At the LDA (VWN) level, ordered V3W0.5Mo0.5 in P4/mmm shows a density of states within about 0.2 eV of the Fermi level of 1.426 states/eV per atom.
At the DD-RSH-CAM level, ordered Rb0.5K0.5LiSe in P4mm shows a theoretical band gap of 4.37 eV.
At the r2SCAN meta-GGA level, BVO4 in I-4 (remark: without LO-TO splitting) shows a highest zone-center phonon frequency of 1068 cm⁻¹.
At the HISS level, Ca2VO3 in Immm (under uniaxial strain of -1.6% in the [010] direction) shows a volume of 12.2 Å³ per atom.
At the PBEsol+D3(BJ) level, ordered K0.5Li2.5Bi in P3m1 shows a lowest optical phonon at the zone centre (negative if imaginary) of 32.19 cm⁻¹.
According to DFT (PBEsol), RbLiMgTe2 in I-4m2 has a bulk modulus of 19 GPa.
At the DFT (PBEsol) level, ordered Mg0.75Hg0.25O in C2/m (remark: without LO-TO splitting) shows a highest zone-center phonon frequency of 540 cm⁻¹.
According to DFT (PBEsol), AcLuSe3 in Cmcm (remark: doubtful) has a mean electronic relative permittivity of 8.313 and a long-wavelength refractive index (mean over directions) of 2.883.
At the PET-OMat-S (machine-learned potential) level, NaAlTe2 in P-3m1 shows a formation energy of -0.63 eV per atom.
According to DFT-LDA, Li2LaYTe4 in P2/m has a formation energy of -1.33 eV per atom.
At the PET-OMat-S (machine-learned potential) level, Ru3CN2 in Amm2 (using the Ta3CN2 cell parameters) (remark: without LO-TO splitting) shows a highest zone-center phonon frequency of 636 cm⁻¹.
According to PET-OMAD-S (machine-learned potential), ordered InTe0.5S0.5 in Pmn21 (+2.4% axial strain along [001] at fixed cross-section) has an energy relative to the unstrained cell of 5.156 meV/atom and a uniaxial stress, positive in tension of 2.389 GPa.